* Y2MgIn (space group P4/mmm): DFT-r2SCAN density of electronic states at ε_F 0.78 per eV per atom
* K2HfTeSe2 (space group Cmcm): DFT-HSE06 calculated electronic band gap 1.74 eV
* CrSb3(PO4)6 (space group R3): r2SCAN+U minimum P–O interatomic distance 1.49 Å, minimum Sb–O interatomic distance 1.95 Å, minimum Cr–O interatomic distance 1.96 Å
* Fe4Co (space group Fmmm): DFT-r2SCAN imaginary part of the interband dielectric function at 0.5 eV 31, imaginary part of the interband dielectric function at 0.75 eV 25, imaginary part of the interband dielectric function at 1 eV 28, imaginary part of the interband dielectric function at 1.25 eV 23, imaginary part of the interband dielectric function at 1.5 eV 21, imaginary part of the interband dielectric function at 2 eV 18
* GaCmO3 (space group Pnma): DFT-r2SCAN Cm 5f PDOS per atom integrated over occupied states 7.1, center of gravity of occupied Cm 5f states relative to the valence band edge E_v -0.79 eV, 2p orbital population per O atom (occupied states) 4.9, DOS-weighted average of E − E_VBM over occupied O 2p states -2.59 eV
* MgPd14Bi (space group P4/mmm): DFT-r2SCAN density of electronic states at ε_F 1.10 per eV per atom
* CsTaNiS3 (space group P21/m): DFT-r2SCAN E_f -1.17 eV atom⁻¹
* Nb2Te3 (space group C2/m): r2SCAN+rVV10 shear modulus of elasticity 33.6 GPa, modulus of elasticity 84.0 GPa, Poisson's ratio 0.25, volumetric mass density 7.62 g/cm³, bulk modulus of elasticity 46.7 GPa, universal elastic anisotropy index 2.0
* Sb2S6O21 (space group P-1): r2SCAN+rVV10 E_f -1.33 eV atom⁻¹
* Zr5Pb3As (space group P63/mcm): DFT-r2SCAN density of electronic states at ε_F 0.44 per eV per atom
* Ba2B2O5 (space group Immm): r2SCAN shifted to the HSE06 gap n_a(589 nm) 1.59, refractive index along the b axis at 589 nm 1.66, index of refraction for c-polarized light (589 nm) 1.67
* CaLa2Mg9 (space group R-3m): DFT-r2SCAN average partial charge on calcium by Bader partitioning 1.34 e, average partial charge on lanthanum by Bader partitioning 0.80 e, average partial charge on magnesium by Bader partitioning -0.33 e